DFT results

At the r2SCAN+rVV10 level, a single Ir adatom on Cu(111) shows a shortest interatomic distance to Cu at the equilibrium adsorption site (lowest in energy) of 2.33 Å, a vertical distance above the outermost atom of the clean surface, at the minimum-energy site of 1.74 Å, a net Bader charge at the lowest-energy adsorption site of -0.43 e and a magnitude of the adatom's Hirshfeld magnetic moment (spin only) at the lowest-energy site of 0.95 μB.